Relaxed structures from a DFT study of O at the Σ3 (112)[1-10] symmetric tilt grain boundary in fcc Ir

They can include metastable forms and reference structures, such as a clean host or a free molecule. Learned potentials proposed many of the starting structures, and made any amorphous part.

A bicrystal and its third vector (Ir128O), relaxed in r2SCAN:
129
Lattice="5.4376 6.6597 0.0036 -5.4376 6.6597 0.0036 0 0.0137 25.6755" pbc="T T T"
Ir -0.681 1.606 0.536
Ir -3.401 8.265 0.543
Ir -0.682 8.266 0.54
Ir 2.037 8.266 0.54
Ir -4.76 6.1 1.375
Ir -2.042 6.099 1.373
Ir 0.678 6.098 1.376
Ir 3.397 6.099 1.373
Ir -0.681 3.863 2.003
Ir 2.037 3.863 2.007
Ir -0.68 10.522 2.005
Ir 2.035 10.522 2.005
Ir 0.678 1.666 2.843
Ir -2.04 8.325 2.84
Ir 0.678 8.323 2.838
Ir 3.396 8.325 2.84
Ir -3.402 6.098 3.698
Ir -0.681 6.096 3.698
Ir 2.036 6.096 3.702
Ir 4.757 6.098 3.698
Ir -2.043 3.881 4.388
Ir 0.678 3.881 4.394
Ir -2.039 10.541 4.392
Ir 0.678 10.539 4.383
Ir -0.683 1.671 5.213
Ir -3.4 8.33 5.22
Ir -0.678 8.33 5.213
Ir 2.033 8.33 5.213
Ir -4.76 6.11 6.034
Ir -2.042 6.116 6.035
Ir 0.678 6.117 6.04
Ir 3.398 6.116 6.035
Ir -0.685 3.883 6.741
Ir 2.04 3.883 6.745
Ir -0.681 10.538 6.751
Ir 2.036 10.538 6.751
Ir 0.678 1.664 7.568
Ir -2.037 8.324 7.565
Ir 0.678 8.321 7.568
Ir 3.392 8.324 7.565
Ir -3.403 6.106 8.386
Ir -0.684 6.118 8.389
Ir 2.039 6.118 8.393
Ir 4.758 6.106 8.386
Ir -2.045 3.892 9.081
Ir 0.678 3.899 9.079
Ir 0.678 10.54 9.089
Ir -2.037 10.552 9.085
Ir -0.697 1.66 9.912
Ir -3.385 8.319 9.919
Ir -0.68 8.337 9.956
Ir 2.035 8.337 9.956
Ir 0.678 6.145 10.749
Ir -4.76 6.124 10.781
Ir -2.047 6.134 10.795
Ir 3.402 6.134 10.795
Ir -0.727 3.919 11.36
Ir 2.082 3.919 11.364
Ir -0.671 10.565 11.443
Ir 2.026 10.565 11.443
Ir 0.678 1.657 12.153
Ir -2.046 8.388 12.274
Ir 0.678 8.379 12.279
Ir 3.401 8.387 12.274
Ir 0.678 5.253 13.27
O 0.677 3.287 13.364
Ir -2.05 5.09 13.37
Ir 3.405 5.09 13.37
Ir 0.678 11.748 13.378
Ir -3.41 7.27 14.226
Ir -0.698 7.272 14.235
Ir 2.054 7.272 14.235
Ir 4.765 7.27 14.222
Ir -2.048 2.837 14.883
Ir -2.034 9.497 14.886
Ir 0.678 9.499 14.874
Ir 0.678 2.747 15.176
Ir -3.397 5.025 15.697
Ir -0.685 5.046 15.705
Ir 2.041 5.046 15.709
Ir -0.685 11.685 15.701
Ir -4.76 7.233 16.601
Ir -2.038 7.261 16.564
Ir 0.678 7.255 16.565
Ir 3.394 7.261 16.564
Ir -0.704 2.815 17.33
Ir 2.059 2.815 17.334
Ir -0.679 9.479 17.283
Ir 2.035 9.479 17.283
Ir -2.042 5.026 18.092
Ir 0.678 5.036 18.094
Ir 3.397 5.026 18.092
Ir 0.678 11.684 18.095
Ir -3.398 7.24 18.93
Ir -0.681 7.244 18.914
Ir 2.037 7.244 18.914
Ir 4.753 7.24 18.926
Ir 0.678 2.823 19.647
Ir 0.678 9.464 19.643
Ir -2.056 2.815 19.656
Ir -2.026 9.474 19.659
Ir -3.4 5.03 20.443
Ir -0.682 11.69 20.446
Ir -0.682 5.033 20.451
Ir 2.037 5.033 20.455
Ir -4.76 7.242 21.285
Ir -2.041 7.245 21.275
Ir 0.678 7.243 21.276
Ir 3.396 7.245 21.275
Ir -0.683 2.802 21.975
Ir 2.038 2.802 21.979
Ir -0.676 9.461 21.988
Ir 2.031 9.461 21.988
Ir -2.041 5.028 22.826
Ir 0.678 5.031 22.83
Ir 3.397 5.028 22.826
Ir 0.678 11.687 22.832
Ir -3.399 7.227 23.665
Ir -0.681 7.226 23.664
Ir 2.037 7.226 23.664
Ir 4.755 7.227 23.662
Ir -2.04 2.802 24.3
Ir 0.678 2.804 24.304
Ir -2.042 9.462 24.304
Ir 0.678 9.463 24.305
Ir -3.4 4.971 25.129
Ir -0.682 4.971 25.129
Ir 2.037 4.971 25.133
Ir -0.682 11.631 25.133

A bicrystal and its third vector (Ir64O), relaxed in r2SCAN:
65
Lattice="5.4376 0 0 2.7188 6.6597 0.0062 -0.0001 0.024 25.7817" pbc="T T T"
Ir 2.039 1.603 0.546
Ir 4.759 1.603 0.546
Ir 3.399 6.096 1.385
Ir 6.118 6.098 1.385
Ir 2.038 3.861 2.01
Ir 4.76 3.861 2.01
Ir 0.68 1.659 2.846
Ir 3.399 1.664 2.847
Ir 4.759 6.093 3.709
Ir 7.476 6.093 3.709
Ir 3.399 3.878 4.401
Ir 6.118 3.877 4.39
Ir 2.037 1.669 5.22
Ir 4.761 1.669 5.22
Ir 3.399 6.111 6.044
Ir 6.118 6.113 6.049
Ir 2.04 3.878 6.756
Ir 4.758 3.878 6.756
Ir 0.68 1.66 7.576
Ir 3.399 1.658 7.57
Ir 4.757 6.108 8.397
Ir 7.479 6.108 8.397
Ir 3.399 3.878 9.089
Ir 6.118 3.889 9.095
Ir 2.046 1.662 9.936
Ir 4.752 1.662 9.936
Ir 3.399 6.129 10.827
Ir 6.118 6.139 10.772
Ir 2.076 3.926 11.395
Ir 4.722 3.926 11.395
Ir 0.68 1.662 12.201
Ir 3.399 1.712 12.306
Ir 6.117 5.261 13.325
O 6.118 3.289 13.432
Ir 3.399 5.108 13.433
Ir 2.03 0.642 14.295
Ir 4.767 0.642 14.295
Ir 3.399 2.845 15.001
Ir 6.117 2.797 15.269
Ir 4.748 5.067 15.795
Ir 7.487 5.067 15.795
Ir 0.68 0.61 16.677
Ir 3.398 0.614 16.653
Ir 2.061 2.842 17.444
Ir 4.736 2.843 17.444
Ir 3.398 5.05 18.2
Ir 6.117 5.06 18.192
Ir 2.041 0.606 19.023
Ir 4.756 0.606 19.023
Ir 3.398 2.831 19.805
Ir 6.117 2.841 19.758
Ir 4.756 5.055 20.555
Ir 7.479 5.055 20.555
Ir 0.68 0.609 21.385
Ir 3.398 0.609 21.382
Ir 2.032 2.827 22.106
Ir 4.765 2.827 22.106
Ir 3.398 5.053 22.938
Ir 6.117 5.058 22.941
Ir 2.041 0.593 23.771
Ir 4.756 0.593 23.771
Ir 3.399 2.826 24.421
Ir 6.117 2.834 24.425
Ir 2.04 4.998 25.244
Ir 4.757 4.998 25.244

A bicrystal and its third vector (Ir32O), relaxed in r2SCAN:
33
Lattice="2.7188 0 0 0 6.6597 -0.0057 0.0001 -0.022 25.9752" pbc="T T T"
Ir 2.036 1.592 0.549
Ir 0.677 6.088 1.394
Ir 2.036 3.851 2.007
Ir 0.677 1.652 2.848
Ir 2.036 6.084 3.718
Ir 0.677 3.868 4.393
Ir 2.036 1.661 5.224
Ir 0.677 6.106 6.057
Ir 2.036 3.871 6.752
Ir 0.677 1.649 7.582
Ir 2.036 6.102 8.409
Ir 0.677 3.869 9.076
Ir 2.037 1.656 9.945
Ir 0.677 6.147 10.831
Ir 2.036 3.949 11.352
Ir 0.677 1.679 12.272
Ir 0.677 5.205 13.421
O 0.677 3.236 13.596
Ir 2.037 0.588 14.386
Ir 0.677 2.729 15.448
Ir 2.037 5.005 15.973
Ir 0.677 0.519 16.823
Ir 2.037 2.756 17.666
Ir 0.677 4.977 18.384
Ir 2.037 0.525 19.204
Ir 0.677 2.747 20.007
Ir 2.037 4.969 20.74
Ir 0.677 0.523 21.569
Ir 2.037 2.742 22.318
Ir 0.677 4.972 23.131
Ir 2.037 0.51 23.959
Ir 0.677 2.747 24.632
Ir 2.037 4.915 25.438
